Formula  Case  Functional  Remark  E_TS − E(separated reactants) [eV]  Reaction barrier from the adsorbed state [eV]  Shift of the transition-state energy by the inhibitor, inhibited less uninhibited surface, each at its best site [eV]
a-HfO₂ with a surface OH coverage of 6.7 per nm²  reaction Hf(NEtMe)4 → HfC12H32N4(H)* (in which the surface's O-H bond parts, with what it took from the surface in brackets; Hf(NEtMe)4 = tetrakis(ethylmethylamido)hafnium) at a full inhibitor layer of butylphosphonic acid (bound by BuPO3H2 + OH* → PC4H10O3* + H2O; 3.3 per nm²), slab cell with a surface area of 1.19 nm²  rev-vdW-DF2//r2SCAN+rVV10  not checked against measurements; an unconfirmed saddle; one patch of a glass that a learned potential made  1.04  1.76  2.26